Calculated properties

compound & space group & method & EFG tensor eigenvalue V$_{zz}$ for Pt [×10²¹ V/m²] & η of the EFG at Pt \\
\hline
Sc$_{4}$Ni$_{2}$Pt & R-3m & DFT-r2SCAN & -0.90 & 0.00 \\